Computed values

- rock-salt titanium(IV) carbide (Fm-3m), dilute F substituting for C (F_{C}): r2SCAN (remark: with a chemical potential of -0.93 eV for the replaced atom) dissolution energy from the elemental solute -4.87 eV
- Ca3Al2N4 (P21/c), (100) surface plane, Ca termination above N: r2SCAN computed surface bandgap E_g 1.69 eV